First-principles data

β-Si₃N₄(101̄0) slab terminated by 4.5 NH₂ and 4.5 NH per square nanometer of surface, Hf atom (in C6H18HfN3; bonded to 3 N, and to 2 N of the surface) of the adsorbed product of the step N-H* + Hf(NMe2)4 → N-Hf(NMe2)3* + HNMe2, surface concentration Γ = 0.76 nm⁻² | r2SCAN+rVV10 (remark: the product may have lower forms) | distance from Hf to its nearest bonded N neighbour 2.04 angstrom | maximum Hf–N bond length 2.08 angstrom | d_min(Hf_ads–N_surf) 2.13 angstrom | longest Hf–N bond length to the surface 2.37 angstrom | height along the surface normal, measured from the adsorbate-free slab's topmost heavy atom 1.3 angstrom
α-cristobalite SiO2(101) with 4.9 single silanols per nm², Hf atom (in C7H20HfN3; bonded to 3 N, and to 2 O of the surface) of the adsorbed product of the step O-Hf(NEtMe)3* + MeNH2 → O-Hf(NHMe)(NEtMe)2* + HNEtMe (earlier: Hf(NEtMe)4 binds at O-H and loses NEtMe as HNEtMe), coverage 0.61 per nm² | r2SCAN+rVV10 (remark: the product may have lower forms) | distance from Hf to its nearest bonded N neighbour 2.02 angstrom | maximum Hf–N bond length 2.11 angstrom | d_min(Hf_ads–O_surf) 1.98 angstrom | longest Hf–O bond length to the surface 2.51 angstrom | height along the surface normal, measured from the adsorbate-free slab's topmost heavy atom 1.4 angstrom
hydroxylated (1̄11) face of monoclinic-phase HfO₂ bearing 2.3 terminal and 2.3 bridging OH groups per square nanometer, Hf atom (in C4H12HfN2; bonded to 2 N, and to 4 O of the surface) of the adsorbed product of the step O-H* + O-Hf(NMe2)3* → (O)2Hf(NMe2)2* + HNMe2 (earlier: Hf(NMe2)4 binds at O-H and loses NMe2 as HNMe2), surface concentration Γ = 0.76 nm⁻² | r2SCAN+rVV10 (remark: the product may have lower forms) | distance from Hf to its nearest bonded N neighbour 2.02 angstrom | maximum Hf–N bond length 2.24 angstrom | d_min(Hf_ads–O_surf) 1.92 angstrom | longest Hf–O bond length to the surface 2.57 angstrom | height along the surface normal, measured from the adsorbate-free slab's topmost heavy atom 0.4 angstrom